Ti2AuC (space group R-3m, rhombohedral) by DFT (r2SCAN) → mean Bader charge (Ti) 1.59 e, mean Bader charge (Au) -1.14 e, mean Bader charge (C) -2.04 e
Ag3Te (space group Pm-3m, cubic) by DFT (r2SCAN) → mean Bader charge (Ag) 0.10 e, mean Bader charge (Te) -0.29 e
BaPdPtAs2 (space group I4/mmm) by DFT (r2SCAN) → mean Bader charge (Ba) 1.32 e, mean Bader charge (Pd) -0.26 e, mean Bader charge (Pt) -0.69 e, mean Bader charge (As) -0.19 e
CaMg2In3 (space group P63/mmc) by DFT (r2SCAN) → mean Bader charge (Ca) 1.31 e, mean Bader charge (Mg) 1.32 e, mean Bader charge (In) -1.32 e